r2SCAN+U gives monoclinic UB4O8 (space group C2/c, monoclinic) (600 K) a lattice thermal conductivity of 6.4 W/(m K), an isotopically pure lattice thermal conductivity of 6.4 W/(m K), a lattice thermal conductivity in 100 nm grains of 5.0 W/(m K), a lattice thermal diffusivity of 1.6 mm²/s, an isochoric heat capacity of 3.91 MJ/(m³ K) and a heat capacity weighted anharmonic linewidth percent of frequency of 1.7. r2SCAN meta-GGA gives tetragonal Be2GeSiP4 (space group I-4, tetragonal) (300 K) a lattice thermal conductivity (a) of 78 W/(m K), a lattice thermal conductivity (b) of 78 W/(m K) and a lattice thermal conductivity (c) of 73 W/(m K). r2SCAN meta-GGA gives cubic KMgBO3 (space group P213, cubic) (600 K) a lattice thermal conductivity of 1.4 W/(m K), an isotopically pure lattice thermal conductivity of 1.5 W/(m K), a lattice thermal conductivity in 100 nm grains of 1.3 W/(m K), a lattice thermal diffusivity of 0.53 mm²/s, an isochoric heat capacity of 2.73 MJ/(m³ K) and a heat capacity weighted anharmonic linewidth percent of frequency of 7.1. r2SCAN+rVV10 gives tetragonal Ba5PtSe4 (space group I4/mmm, tetragonal) (600 K) a lattice thermal conductivity of 1.8 W/(m K), an isotopically pure lattice thermal conductivity of 1.8 W/(m K), a lattice thermal conductivity in 100 nm grains of 1.5 W/(m K), a lattice thermal diffusivity of 1.6 mm²/s, an isochoric heat capacity of 1.17 MJ/(m³ K) and a heat capacity weighted anharmonic linewidth percent of frequency of 3.2. r2SCAN+rVV10 predicts that triclinic MgGa2TeSe3 (space group P1, triclinic) (300 K) has a lattice thermal conductivity (a) of 5.3 W/(m K), a lattice thermal conductivity (b) of 5.3 W/(m K) and a lattice thermal conductivity (c) of 7.3 W/(m K). r2SCAN meta-GGA predicts that monoclinic NaGeSbO5 (space group C2/c, monoclinic) (300 K) has a lattice thermal conductivity (a) of 3.6 W/(m K), a lattice thermal conductivity (b) of 2.9 W/(m K) and a lattice thermal conductivity (c) of 4.6 W/(m K). r2SCAN meta-GGA predicts that Ruddlesden-Popper SrSm2Al2O7 (300 K) has a lattice thermal conductivity of 7.0 W/(m K), an isotopically pure lattice thermal conductivity of 7.0 W/(m K), a lattice thermal conductivity in 100 nm grains of 5.2 W/(m K), a lattice thermal diffusivity of 2.5 mm²/s, an isochoric heat capacity of 2.76 MJ/(m³ K) and a heat capacity weighted anharmonic linewidth percent of frequency of 2.6. r2SCAN+rVV10 predicts that tetragonal Al2SiTe (space group I-42d, tetragonal) (300 K) has a lattice thermal conductivity of 16 W/(m K), an isotopically pure lattice thermal conductivity of 17 W/(m K), a lattice thermal conductivity in 100 nm grains of 6.0 W/(m K), a lattice thermal diffusivity of 12 mm²/s, an isochoric heat capacity of 1.39 MJ/(m³ K) and a heat capacity weighted anharmonic linewidth percent of frequency of 0.68. r2SCAN+U predicts that orthorhombic Y2FeSbO7 (space group Imma, orthorhombic) (300 K) has a lattice thermal conductivity (a) of 2.5 W/(m K), a lattice thermal conductivity (b) of 2.8 W/(m K) and a lattice thermal conductivity (c) of 2.2 W/(m K). r2SCAN meta-GGA predicts that rhombohedral NaErSe2 (space group R-3m, rhombohedral) (600 K) has a lattice thermal conductivity (a) of 2.0 W/(m K), a lattice thermal conductivity (b) of 2.0 W/(m K) and a lattice thermal conductivity (c) of 0.72 W/(m K). r2SCAN meta-GGA predicts that α-aluminum orthoarsenate (300 K) has a lattice thermal conductivity (a) of 3.3 W/(m K), a lattice thermal conductivity (b) of 3.3 W/(m K) and a lattice thermal conductivity (c) of 7.0 W/(m K). r2SCAN meta-GGA predicts that GaOF (space group P41212) (at 300 K) has a lattice thermal conductivity (a) of 6.0 W/(m K), a lattice thermal conductivity (b) of 6.0 W/(m K) and a lattice thermal conductivity (c) of 18 W/(m K). r2SCAN meta-GGA predicts that tetragonal MgAs2 (space group I4122, tetragonal) (600 K) has a lattice thermal conductivity of 3.3 W/(m K), an isotopically pure lattice thermal conductivity of 3.4 W/(m K), a lattice thermal conductivity in 100 nm grains of 2.4 W/(m K), a lattice thermal diffusivity of 2.0 mm²/s, an isochoric heat capacity of 1.68 MJ/(m³ K) and a heat capacity weighted anharmonic linewidth percent of frequency of 2.0. r2SCAN meta-GGA predicts that tetragonal MgZrPd2Sb2 (space group I-42d, tetragonal) (300 K) has a lattice thermal conductivity (a) of 8.1 W/(m K), a lattice thermal conductivity (b) of 8.1 W/(m K) and a lattice thermal conductivity (c) of 8.0 W/(m K). r2SCAN+rVV10 gives laitakarite (Bi4Se3) (300 K) (remark: metallic, and in good metals electrons carry most of the heat; the lattice part leaves out scattering by electrons, so may be too high) a lattice thermal conductivity (a) of 2.0 W/(m K), a lattice thermal conductivity (b) of 2.0 W/(m K) and a lattice thermal conductivity (c) of 0.58 W/(m K). r2SCAN+rVV10 predicts that GdSI (space group Pmmn) (at 600 K) has a lattice thermal conductivity (b) of 1.2 W/(m K).